## VS2 (vanadium sulfide), two-dimensional structure
LDA (VWN) results
net magnetization: 0.2 Bohr magnetons per atom